Q: What does PBE give for the copper Σ5(310) tilt boundary with boron and titanium impurities?
A: The grain-boundary segregation energy E_seg is -1.18 eV per solute, the embrittling potency is -0.680 eV per solute and the dilation perpendicular to the boundary plane is 1.12 angstrom.

Q: What does PBE give for the tantalum Σ5(210) tilt boundary with carbon and nitrogen impurities?
A: The grain-boundary segregation energy E_seg is -0.857 eV per solute and the embrittling potency is -0.843 eV per solute.